Calculated properties

V-doped Ge (Fd-3m, 6.8×10²⁰ cm⁻³, 1.56 at.% substitutional V) (periodic array of neutral dopants, at the undoped r2SCAN lattice) was studied in DFT (r2SCAN) (remark: not checked against measurements), where its computed lattice-strain contribution to the doping-induced band gap change equals -0.010 eV. An O atom (bonded to 2 In and 2 Zn; 3.13 Å from the defect) at an O vacancy holding one H (charge +1; as H on metal; the missing O was bonded to 4 In; nearest metals In at 2.0 Å, In at 2.4 Å, In at 2.4 Å, In at 2.9 Å and In at 3.4 Å) in In-Zn-O in the amorphous phase (In:Zn at. ratio 5:1) was studied in HSE06 on r²SCAN geometries (remark: such values missed their lab check; a learned potential made the glass), where its ¹⁷O quadrupole coupling constant (C_Q) equals -2.28 MHz. Within PBE0-D3(BJ)/SMD//B3LYP-D4, Ge–Si bond oxidation in Ge(SiH₃)(OH)₂-SiH₃ (SiGe cluster model) by aqueous H₂O₂ (1 further explicit water, etchant at 1 mol/L, multistep oxidation) (remark: this method missed its lab check; the change with temperature is unreliable; ωB97M-V's barriers for Ge and SiGe are far above those from measured etch rates) is found to have a per-bond log10 TST rate (rate in s⁻¹) for 1 M etchant at T = 80 °C of -1.8. Within HSE06+D3(BJ), an extra oxygen atom in an interstitial position near the boundary between HfO₂ (amorphous) and MoS₂ (monolayer) (0.0 Å into the monolayer MoS2 from interface 2, bonded to 1 Hf + 1 S at charge 0, bonded to 1 Hf + 1 S at charge -2) (remark: one site in one model; includes a wider rearrangement of the stack; not converged with the cell's size; this method missed its lab check) is found to have a trap energy above the valence band of 1L MoS₂, 0/-2 transition of 1.99 eV, a (0/-2) CTL below the CBM of monolayer MoS₂ of 0.13 eV, a trap energy E_T − E_V for the 0/-2 transition, with respect to the a-HfO₂ valence band of 2.90 eV and an E_C − E_t (0/-2, a-HfO₂) of 2.65 eV. Within G0W0@ωB97X-D3(BJ)//ωB97X-D3(BJ), gaseous SiMe3(CF3) (name: trimethyl(trifluoromethyl)silane) is found to have an ionisation energy of occupied level 7, counted from the highest, degenerate levels grouped of 14.9 eV, an ionisation energy of occupied level 8, counted from the highest, degenerate levels grouped of 15.3 eV, an ionisation energy of occupied level 9, counted from the highest, degenerate levels grouped of 15.9 eV, an ionisation energy of occupied level 10, counted from the highest, degenerate levels grouped of 16.3 eV, an ionisation energy of occupied level 11, counted from the highest, degenerate levels grouped of 19.3 eV and an ionisation energy of occupied level 12, counted from the highest, degenerate levels grouped of 19.4 eV. Within r²SCAN on r²SCAN+rVV10 geometries, a surface O atom (bonded to W of the adsorbate; 2.7 Å above the adsorbate-free surface's top heavy atom) beside the adsorbed product of the step WF5* → WF4* + F* (earlier: WF6 dissociates at its bond to F) on clean monoclinic HfO₂(1̄11) slab (coverage 0.76 per nm²) (remark: the product may have lower forms; less sure, as electrons probably drifted into a level that the hole pulls down) is found to have a Bader charge on core-ionised O, counting the hole's positive charge of -0.48 e. Within PBEsol on HSE06 geometries, niobium replacing silicon in zinc-blende Si₀.₅Ge₀.₅ (F4̄3m) (an ordered alloy, charge -1, spin 1, about Td symmetry, nucleus: Nb with 4 Ge at 2.53 Å, part of the defect and with the most spin) (remark: not checked against measurements) is found to have a ⁹³Nb quadrupole coupling constant e²Qq/h of 0.00 MHz. Within r²SCAN+rVV10, the reaction Ti(OiPr)3* + iPrOH(g) → Ti(OiPr)4* + H* (on O) at a top Ti atom (originally bonded to 5 O) on clean rutile TiO₂(110) surface (1.15 nm² cell) (remark: not checked against measurements; a state may be metastable; crowded by its periodic images; sensitive to the slab's thickness) is found to have a ligand-uptake reaction energy of -0.42 eV. Within DFT (r2SCAN), Cl on Te's site next to P on Te's site in ZnTe (F-43m) (charge 0, Cs symmetry, local vibrational mode: the 9th highest of 9, mostly of atoms other than the defect's P and Cl, in a phonon gap) (remark: its lab check passed, but had no case like this) is found to have a harm. freq. of 145 cm-1. Within binary-encounter-Bethe (BEB) theory on G0W0 levels//ωB97X-D3(BJ), gaseous Te(SiMe3)F (name: fluoro(trimethylsilyl)tellurium) (remark: not checked against measurements) is found to have a total electron-impact ionization cross section at 10 eV of 0.554 Å², a total electron-impact ionization cross section at 12 eV of 1.53 Å², a total electron-impact ionization cross section at 15 eV of 3.50 Å², a total electron-impact ionization cross section at 20 eV of 7.92 Å², a total electron-impact ionization cross section at 30 eV of 13.9 Å² and a total electron-impact ionization cross section at 50 eV of 18.4 Å². Within harmonic transition-state theory on RPBE//rev-vdW-DF2, CH₃N(CH₃)CH₂CH₂NCH₂_ads → CH₃N(CH₃)CH₂CH₂NCH_ads + H_ads on aluminum-terminated Ni₂Al₃(101̄1) is found to have a log10 k_f(200 °C) in s⁻¹ of 6.8, a log10 k_f(300 °C) in s⁻¹ of 7.9, a log10 k_f(400 °C) in s⁻¹ of 8.7, a log10 of the backward rate constant in site⁻¹ s⁻¹ at 300 °C and unit coverages of 6.5 and a reactive sticking coefficient at 300 °C (log10) of 0.0. Within DD-PBE0 on HSE06 geometries, scandium replacing aluminum paired with oxygen replacing nitrogen in AlN (charge 0, spin 1/2, about C1 symmetry, nucleus: Al with 4 N at 1.87 to 1.90 Å, 5.28 Å from the atom with the most spin) (remark: the isotropic part lacks core polarization) is found to have an isotropic ²⁷Al HFCC of 29.8 MHz and an axial part b of the aluminum-27 hyperfine interaction (A∥ = A_iso + 2b) of 1.48 MHz. A gain peak (mostly the O-H stretch of OH bonded to Hf) in the infrared difference spectrum (after less before, reacting groups only, field normal to the surface, 20 cm-1 line width) of the step O-Hf(OMe)3* + H2O → O-Hf(OH)(OMe)2* + MeOH (earlier: Hf(OMe)4 monomer binds at O-H and loses OMe as MeOH) on hydroxylated (101) face of α-cristobalite SiO₂ with 4.9 OH nm⁻² present as single silanols (1.6 nm² cell) was studied in r²SCAN+rVV10 (remark: such values missed their lab check in r2SCAN+rVV10; the product may have lower forms), where its harm. freq. equals 3814 cm-1. Within r²SCAN on PBEsol geometries, amorphous Ru₅₄Mo₃₆N₁₀ (a-Ru₅₄Mo₃₆N₁₀) (melt-quenched) (remark: a learned potential made the glass) is found to have an approximate Ru contribution to the projected density of states at the Fermi level of 64 %, an approximate Mo contribution to the projected density of states at the Fermi level of 35 % and an approximate N contribution to the projected density of states at the Fermi level of 1 %. Within TASK on r²SCAN geometries, MgZnO₂ (Pmc21) with H replacing 3.12% of the O atoms, i.e. 1.3×10²¹ H atoms per cm³ (ordered alloy, periodic array of neutral dopants, site beside 2 Mg and 2 Zn, at the undoped r2SCAN lattice, site symmetry m, no spin-orbit coupling) (remark: not checked against measurements; another form is close in energy, and other methods may prefer it) is found to have a scattering potential of the dopant for conduction electrons (product of cell volume and r.m.s. matrix element, wave vector change 0.74 Å⁻¹, 1.26 eV from the band edge) of 200 eV Å³. the gas-phase dissociation SiI(OMe)3 → SiI(OMe)2 + OCH3 was studied in CCSD(T)//ωB97X-D3(BJ) (remark: not checked against measurements), where its ΔE_diss(0 K) equals 5.20 eV.